Calculated properties

cubic Al (Fm-3m, no. 225), atomic H_ads on the (111) face, step-bound H* with 1 Al of the edge row in its first shell, 1 H* per 8.5 Å of close-packed B step (triangular microfacet), unreconstructed vicinal (332), 13.1 Å terraces by PBEsol -> height h above the ideal (unrelaxed) step edge 1.39 angstrom, lateral position relative to the bulk-terminated step edge (lower-terrace side positive) 0.77 angstrom, minimum H-Al distance 1.61 angstrom